We ran MACE-MPA-0 (machine-learned potential) on CdHgSTe in P3m1, No. 156 (+2.4% uniaxial strain along [0001], other dimensions held) and found that its E_strain is 3.634 meV atom⁻¹ and its uniaxial tensile stress (negative in compression) is 1.504 GPa.

When Cs2RbAsBr6 in Fm-3m, No. 225 is calculated with PBEsol, the directionally averaged hole effective mass (harmonic mean) is 0.981 mₑ.

We ran r²SCAN on Pt6Si5 in P21/m, No. 11 (-3% uniaxial strain along [010], other dimensions held) and found that its average nearest-neighbor distance is 2.383 Å, its shortest Pt–neighbor distance in the first coordination shell is 2.322 Å and its first-shell Pt bond distance (max.) is 2.971 Å.

We ran r2SCAN+rVV10 on TmFe2In in Fm-3m, No. 225 and found that its magnetization M is 1.7 Bohr magnetons per atom.

We ran r²SCAN on Hf2TiVO8 in Cm, No. 8 (-0.75% uniaxial strain along [001]) and found that its atomic volume is 13 Å3/atom.

We ran MACE-MPA-0 (machine-learned potential) on GePb4C4Sn in Imm2, No. 44 and found that its ΔE_f is 1.1 eV/atom.

When WTa3Si4 in Pmm2, No. 25 is calculated with PET-MAD-S 1.6 (machine-learned potential) (remark: doubtful: it relaxed to a cell whose proportions differ from the given one's by over 8%; without LO-TO splitting), the ω_max(Γ) is 405 cm⁻¹.

We ran WC on Ta3TiSi8 in C222, No. 21 (+1.2% uniaxial strain along [010]) and found that its atomic volume is 14 Å3/atom.

We ran PBE on Fe3Ni5Zn2 in P4/mmm, No. 123 (+4.5% shear strain between [100] and [001]) and found that its magnetization M is 1.0 Bohr magnetons per atom.

We ran PBE on Ti3CoNi4Si4 in Pm, No. 6 (remark: doubtful: it includes the strain energy of another functional's geometry) and found that its ΔE_f is -0.7 eV/atom.

We ran MACE-MPA-0 (machine-learned potential) on TaMoB4 in Pmmm, No. 47 (remark: without LO-TO splitting) and found that its ω_max(Γ) is 771 cm⁻¹.

When Pb2ZrSnO6 in P4mm, No. 99 is calculated with HSE06@PBE, the calculated E_g^dir is 3.710 eV.

When SrPbZr2O6 in P4/mmm, No. 123 (on the lattice of SrPbTi2O6) is calculated with r²SCAN (remark: doubtful), the directionally averaged hole effective mass (harmonic mean) is 0.671 mₑ.

When ZrSiC2 in P3m1, No. 156 is calculated with PBEsol, the directionally averaged hole effective mass (harmonic mean) is 1.155 mₑ.

We ran PBE on ScGe2NbO6 in Amm2, No. 38 (-2% biaxial strain in the (001) plane) and found that its a-axis lattice constant is 7.767 Å, its length of lattice vector b is 5.765 Å, its c lattice constant is 6.165 Å, its D_calc is 4.561 g/cm³, its average nearest-neighbor distance is 1.927 Å and its shortest Nb–neighbor distance in the first coordination shell is 1.823 Å.

When Ge7Si5 in P3m1, No. 156 (+3% biaxial strain in the (10-10) plane) is calculated with PBE, the E_strain is 19.50 meV atom⁻¹ and the mean in-plane normal stress in the tension-positive convention is 4.493 GPa.